1. AuGe2LaPd, (100)-oriented film, about 9 Å thick, orientation given in the ordered crystal's axes, with silver in place of the outermost gold: r2SCAN electron work function 4.10 eV